PBEsol run on ordered Sn0.625Si0.375 (space group P-43m, #215), phosphorus-on-silicon substitution (P_Si), 1-in-12 replacement finished: lattice parameter a = 6.138 angstrom, average of the 4 shortest interatomic distances from the doping site = 2.642 angstrom, ΔV_atom/V_atom = 0.503 %
PBE run on PtPd2 (space group P-3m1, #164) finished: lattice parameter a = 2.785 angstrom, unit-cell parameter c = 13.74 angstrom
LDA run on KAuCl4 (space group I4/mcm) finished: lattice parameter a = 7.082 angstrom, unit-cell parameter c = 12.35 angstrom, crystal density = 4.052 g/cm^3, ⟨dNN⟩ = 2.417 angstrom, shortest interatomic contact = 2.292 angstrom [lab value: KAuCl4 (monoclinic, P21/c): density = 3.75 g/cm³]
PBEsol run on Li4BaP2 (space group I41/amd, #141) finished: lattice parameter a = 4.639 angstrom, unit-cell parameter c = 32.32 angstrom
PBEsol run on ordered Ga0.6Al0.4Sb (space group Cm, #8) finished: lattice parameter a = 7.498 angstrom, b = 4.356 angstrom, unit-cell parameter c = 17.83 angstrom, crystal density = 5.019 g/cm^3, ⟨dNN⟩ = 2.649 angstrom, average nearest-neighbor distance around Ga (CN = 4) = 2.652 angstrom
PBE run on TiVO4 (space group P21/m, #11) finished: lattice parameter a = 5.879 angstrom, b = 3.710 angstrom, unit-cell parameter c = 9.011 angstrom, crystal density = 2.752 g/cm^3, ⟨dNN⟩ = 1.796 angstrom, β (conventional cell) = 91.41 deg
PBEsol run on HfTi2N3 (space group P-3m1, #164) finished: lattice parameter a = 3.059 angstrom, unit-cell parameter c = 7.420 angstrom
PBEsol run on InSn, thin film exposing the (010) face, thickness ≈ 10 Å, indexed as {110} in the underlying cubic cell finished: lattice parameter a = 5.761 angstrom, b = 5.786 angstrom, ⟨dNN⟩ = 3.136 angstrom, geometric thickness (center to center of the outermost atoms) = 7.844 angstrom
PBE run on IrNiSi2 (space group Pmn21, #31), platinum-on-nickel substitution (Pt_Ni), with 25% platinum finished: lattice parameter a = 3.492 angstrom, b = 5.322 angstrom, unit-cell parameter c = 5.978 angstrom, average of the 10 shortest interatomic distances from the doping site = 2.651 angstrom, ΔV_atom/V_atom = 2.575 %
r2SCAN run on WC-type MoN (space group P-6m2) finished: lattice parameter a = 2.862 angstrom, unit-cell parameter c = 2.841 angstrom, crystal density = 9.063 g/cm^3, ⟨dNN⟩ = 2.179 angstrom, shortest interatomic contact = 2.179 angstrom [lab value: a = 2.86, c = 2.8 Å (Bh (WC type)); MoN (hexagonal): density = 9.2 g/cm³ (298 K)]
PBE run on Cu3TeS3Cl (space group Cm, #8), oxygen-on-chlorine substitution (O_Cl), +0.5% biaxial strain in the (11-20) plane, 1/4 doping finished: lattice parameter a = 8.150 angstrom, b = 7.297 angstrom, unit-cell parameter c = 5.531 angstrom, average of the 3 shortest interatomic distances from the doping site = 1.915 angstrom, ΔV_atom/V_atom = -1.542 %
PBEsol run on Sc2In3AlN6 (space group P3m1), Hg substituting for In (site 2 of 3), 11.1% Hg finished: lattice parameter a = 3.191 angstrom, unit-cell parameter c = 15.57 angstrom, average of the 6 shortest interatomic distances from the doping site = 2.413 angstrom, ΔV_atom/V_atom = 0.783 %
PBEsol run on ordered In0.5Al1.5O3 (space group Cm, #8) finished: lattice parameter a = 12.24 angstrom, b = 3.047 angstrom, unit-cell parameter c = 5.826 angstrom, β (conventional cell) = 103.0 deg
PBE+D3(BJ) run on ordered In0.5Ga0.5S0.5Se0.5 (space group Pm, #6) finished: lattice parameter a = 6.611 angstrom, b = 3.820 angstrom, unit-cell parameter c = 16.02 angstrom, crystal density = 4.851 g/cm^3, ⟨dNN⟩ = 2.488 angstrom, β (conventional cell) = 90.04 deg
PBEsol run on tantalum carbide (space group P63mc, #186) finished: lattice parameter a = 3.399 angstrom, unit-cell parameter c = 10.98 angstrom, crystal density = 11.67 g/cm^3, ⟨dNN⟩ = 2.064 angstrom, shortest interatomic contact = 2.055 angstrom [lab value: TaC (Fm-3m): density = 14.48 g/cm³ (theoretical density)]
PBE run on tungsten trioxide (space group P4/nmm, #129), tantalum-on-tungsten substitution (Ta_W), with 25% tantalum finished: lattice parameter a = 5.426 angstrom, unit-cell parameter c = 3.956 angstrom, average of the 5 shortest interatomic distances from the doping site = 1.950 angstrom, ΔV_atom/V_atom = 1.533 %